DFT results

r2SCAN meta-GGA predicts that LiYTi2O6 (space group R3) (+1% uniaxial strain along [11-20], other dimensions held) (remark: doubtful) has an electron effective mass m* of 3.23 mₑ.

DFT (PBEsol) gives 8H-ZnS (under biaxial strain of +2.4% in the (11-20) plane, other dimensions fixed) an electron effective mass m* of 0.16 mₑ. Experiment gives unstrained ZnS (phase not stated) an electron mass of 0.28 m_e (at Γ).

DFT (PBEsol) gives SiO2 (space group P212121) (+1% biaxial strain in the (001) plane, other dimensions held) an electron effective mass m* of 0.55 mₑ. When SiO2 (amorphous) is measured, the electron mass is 0.5 m_e (film, tunnelling effective mass, thermally grown thin oxide, Fowler-Nordheim tunnelling).

r2SCAN meta-GGA predicts that ordered GaP0.25As0.25Sb0.5 (space group I-42m) has an electron effective mass m* of 0.05 mₑ.

MGGAC gives ordered Mg0.2Cd0.8S0.4Se0.6 (space group R3m) an electron effective mass m* of 0.19 mₑ.

optB86b-vdW predicts that C18H8B2N4O4 (space group P-1) (at 1 gigapascals) (remark: doubtful) has an electron effective mass m* of 2.31 mₑ.

r2SCAN meta-GGA gives PbZn3SSe3 (space group P3m1) an electron effective mass m* of 0.84 mₑ.

DFT (PBEsol) gives ordered GaP0.875Sb0.125 (space group I-42m) (biaxial ε∥ = +0.8%, (001) plane) an electron effective mass m* of 0.14 mₑ.

DFT (PBEsol) gives Na3AuTe2 (space group I4_132) an electron effective mass m* of 0.25 mₑ.

r2SCAN meta-GGA gives Al7N3Sb2As2 (space group P1) (remark: doubtful) an electron effective mass m* of 0.35 mₑ.

DFT-LDA predicts that C4H9NO2Se (space group P-1) (at 6 gigapascals) has an electron effective mass m* of 4.36 mₑ.

HSE06+D3(BJ) gives CS14 (space group R-3m) an electron effective mass m* of 0.56 mₑ.

DFT (PBEsol) predicts that ordered K2Na0.5Li0.5BP2 (space group Cm) (at 2 gigapascals) has an electron effective mass m* of 0.90 mₑ.

r2SCAN meta-GGA gives CdBe3Se2Te2 (space group R3m) an electron effective mass m* of 0.21 mₑ.

HISS gives C4HN5 (space group P21/c) an electron effective mass m* of 2.14 mₑ.

r2SCAN meta-GGA gives Ga2Se3 (space group P6_1) (under biaxial strain of +1% in the (10-10) plane, other dimensions fixed) an electron effective mass m* of 0.18 mₑ.